{"compound": "bixbyite scandium oxide", "system": "vacancy–N complex (Va_Sc–N_O), charge +2, on the Sc site with 6 O at 2.08 to 2.16 Å, atom: O with 1 N at 1.27 Å and 3 Sc at 2.33 to 2.53 Å, 1.3 Å from the defect", "method": "r2SCAN ΔSCF", "remark": "such values missed their lab check", "initial-state contribution to the O 1s core-level shift relative to the perfect crystal [eV]": 4.18}
{"compound": "fluorinated w-ZnO(10-10), 11.9 F nm⁻²", "system": "O atom (bonded to H and C; donating an H bond to O) of intact adsorbed hexafluoroacetylacetone (enol), at a coverage of 0.75/nm²", "method": "r2SCAN ΔSCF on r2SCAN+rVV10 geometries", "remark": "not checked against measurements; the surface is metastable, as it has a lower form; at best metastable, as a reacted form is lower; a bond of the surface opens", "initial-state part of the O 1s shift (relative to O bonded to H and C in gaseous Hhfac) [eV]": 1.51}